Computed values

revTPSS gives Al2Mn3B2 in #65 a theoretical density of 5.76 g cm⁻³ and a Fermi-level density of states of 0.42 per eV per atom.